First-principles data

[hybrid DFT (HSE06)] WPd4 in R-3m, (10-11) surface plane, thickness t = 7.1 Å: density of electronic states g(E) within roughly 0.2 eV on either side of the Fermi level = 0.859 states/eV per atom
[DFT (PBEsol)] Hf2TiNi2 in Immm, (001) surface plane, thickness t = 8.4 Å: surface energy = 2.30 J/m²
[DFT (r2SCAN)] Ti3TaN in Pm-3m, neutral nitrogen vacancy defect, vs. pure elements, 40 atoms/cell: defect formation energy = 4.47 eV
[DFT-LDA] BaMgAuAg in R3m, (11-20) surface plane, thickness t = 9.5 Å: work function Φ = 2.82 eV
[PBEsol+DMFT] CrMnFeNi5 in Immm: largest screened d-shell local moment in the paramagnetic phase = 2.963 μ_B, largest unscreened (instantaneous) d-shell local moment = 3.272 μ_B
[MS-PBEl] AgCu2AsS4 in Pmn21 (remark: doubtful): directionally averaged hole effective mass (harmonic mean) = 0.382 m_0
[r2SCAN+rVV10] WCr2 in P63/mmc: volume per atom = 12.8 Å³ per atom
[r2SCAN+SOC] RhSn2 in I4/mcm, palladium on the rhodium site, substituted fraction x = 1/8: density of electronic states g(E) within roughly 0.4 eV on either side of the Fermi level = 0.350 states/eV per atom
[DFT (PBEsol)] FeSeS in P213: Hill-averaged shear modulus G_H = 130.0 GPa, Hill-averaged Young's modulus = 307.9 GPa, single-crystal elastic constant C11 = 393.5 GPa, single-crystal elastic constant C12 = 46.84 GPa, single-crystal elastic constant C44 = 107.1 GPa, Poisson's ratio ν_H in the Hill approximation = 0.184
[hybrid DFT (HSE06)] AlB2-type zirconium diboride, cobalt on the zirconium site, substituted fraction x = 1/8: density of electronic states g(E) within roughly 0.4 eV on either side of the Fermi level = 0.129 states/eV per atom, spin polarization ratio near the Fermi energy = -16.95 %, net spin magnetic moment per cell = 2.964 μ_B, maximum spin magnetic moment on a single atom = 2.357 μ_B
[DFT (r2SCAN)] YHfCu4 in P4/mmm, (101) surface plane, thickness t = 9.3 Å: surface energy = 1.86 J/m²
[optPBE-vdW] OsBiSe in P21/c, (010) surface plane, thickness t = 12.8 Å: ionization potential = 4.74 eV
[r2SCAN+SOC] Hf8C2N3 in C2/m, neutral carbon vacancy defect, vs. pure elements, 26 atoms/cell (remark: doubtful: it includes the strain energy of another functional's geometry): defect formation energy = 1.87 eV
[HSE12s] Ir4Co in I4/m, (110) surface plane, thickness t = 12.6 Å (remark: doubtful): work function Φ = 5.06 eV
[DFT-LDA] YSc4 in C2/m: density of electronic states g(E) within roughly 0.4 eV on either side of the Fermi level = 1.856 states/eV per atom
[r2SCAN+D3(BJ)] NbSe2Cl2 in P-1: directionally averaged hole effective mass (harmonic mean) = 2.314 m_0
[PBEsol+DMFT] Sc2Ni6B in Fm-3m: largest screened d-shell local moment in the paramagnetic phase = 0.073 μ_B, largest unscreened (instantaneous) d-shell local moment = 1.006 μ_B, mass enhancement m*/m = 1.267
[DFT (r2SCAN)] Be2Zn3Se5 in R3m, (11-20) surface plane, thickness t = 5.8 Å: electron affinity χ = 3.69 eV
[hybrid DFT (HSE06)] Ta4Nb4Mo in I4/mmm, (100) surface plane, thickness t = 9.8 Å: density of electronic states g(E) within roughly 0.2 eV on either side of the Fermi level = 0.746 states/eV per atom
[hybrid DFT (HSE06)] La2PdGe2 in C2/m, neutral palladium-on-lanthanum antisite defect (8-fold site), 30 atoms/cell: density of electronic states g(E) within roughly 0.4 eV on either side of the Fermi level = 0.382 states/eV per atom
[DFT (r2SCAN)] MgGa2GeO6 in C2/c, (100) surface, 8.3 Å film: ionization potential = 7.70 eV
[DFT (r2SCAN)] Ca2RhPdN in P4/mmm, O substituting for N, 1 in 6: density of electronic states g(E) within roughly 0.4 eV on either side of the Fermi level = 0.432 states/eV per atom
[DFT (PBEsol)] SnSiGe2 in P3m1: density of electronic states g(E) within roughly 0.4 eV on either side of the Fermi level = 0.195 states/eV per atom
[PET-MAD-S 1.6 (machine-learned potential)] In3Ga3Al2P8 in Pmm2, neutral Al-on-In antisite (site 2 of 2), 64-atom cell, from the pure elements: defect formation energy = -0.83 eV